According to PBEsol, Mg2CdZn2O5 (R3m) (remark: doubtful) has a mean electronic relative permittivity of 4.548, a mean lattice thermal conductivity at 300 K of 15.94 W/(m K), a lattice thermal conductivity across the c axis at 300 K of 21.17 W/(m K), a lattice thermal conductivity along the c axis at 300 K of 5.474 W/(m K), a mean lattice thermal conductivity at 300 K with a single isotope of each element of 16.86 W/(m K) and a long-wavelength refractive index (mean over directions) of 2.133.

At the PBEsol level, K4Sb2Zn (R-3m) ((10-10)-plane biaxial strain: +2%, cell clamped out of plane) (remark: doubtful) shows a mean electronic relative permittivity of 5.318 and a long-wavelength refractive index (mean over directions) of 2.306.

At the LDA level, CaINSr (P6_3mc) shows a mean electronic relative permittivity of 5.756, a long-wavelength refractive index (mean over directions) of 2.399 and a birefringence (extraordinary less ordinary index) of 0.001.

At the r2SCAN level, AsAu2Cs3PRb (Pm) (remark: doubtful) shows a mean electronic relative permittivity of 6.210 and a long-wavelength refractive index (mean over directions) of 2.492.